DFT results

Mn2RhO6 in P-31m was studied in r2SCAN+U+rVV10 shifted to the HSE06 gap, where its ordinary index n<sub>o</sub> at 589 nm (E ⊥ c) equals 2.96 and its refractive index for 589 nm light polarised parallel to the c-axis equals 2.48.
Within r2SCAN+rVV10 shifted to the HSE06 gap, SnSe in I4/m is found to have an ordinary index n<sub>o</sub> at 589 nm (E ⊥ c) of 4.00 and a refractive index for 589 nm light polarised parallel to the c-axis of 3.35. In the lab, SnSe (Pnma) shows a refractive index of 3.8 (at 589 nm). In the lab, SnSe (orthorhombic distorted rock salt, Pnma) shows a refractive index of 3.9 (300 K).
Sr<sub>5</sub>V<sub>3</sub>O<sub>13</sub> in P6<sub>3</sub>/m was studied in r2SCAN shifted to the HSE06 gap, where its ordinary index n<sub>o</sub> at 589 nm (E ⊥ c) equals 1.88 and its refractive index for 589 nm light polarised parallel to the c-axis equals 1.86.
MgCrSiO<sub>5</sub> in C2/c was studied in r2SCAN+U shifted to the HSE06 gap, where its index of refraction along b at a wavelength of 589 nm equals 2.08, its principal refractive index at 589 nm (axis close to the bc-plane normal) equals 2.35 and its principal index of refraction at λ = 589 nm with vibration direction 10° from c equals 4.08.
Li<sub>2</sub>Ba<sub>2</sub>UO<sub>6</sub> in R-3m was studied in r2SCAN shifted to the HSE06 gap, where its ordinary index n<sub>o</sub> at 589 nm (E ⊥ c) equals 1.92 and its refractive index for 589 nm light polarised parallel to the c-axis equals 2.00.
Ac<sub>2</sub>FePuO<sub>8</sub> in P-1 was studied in r2SCAN+U shifted to the HSE06 gap, where its index of refraction at 40° to the a-axis for a wavelength of 589 nm equals 2.15, its principal index of refraction at λ = 589 nm with vibration direction 42° from c equals 2.47 and its index of refraction at 52° to the a-axis for a wavelength of 589 nm equals 2.51.
Na<sub>3</sub>Ce<sub>3</sub>PaS<sub>8</sub> in R-3m was studied in r2SCAN+rVV10 shifted to the HSE06 gap, where its ordinary index n<sub>o</sub> at 589 nm (E ⊥ c) equals 2.21 and its refractive index for 589 nm light polarised parallel to the c-axis equals 2.17.
Rb<sub>3</sub>CeU<sub>2</sub>Se<sub>6</sub> in C2/m was studied in r2SCAN+rVV10 shifted to the HSE06 gap, where its index of refraction at 11° to the a-axis for a wavelength of 589 nm equals 1.91, its index of refraction at 11° to the b-axis for a wavelength of 589 nm equals 1.92 and its refractive index at 589 nm normal to the ab plane equals 2.26.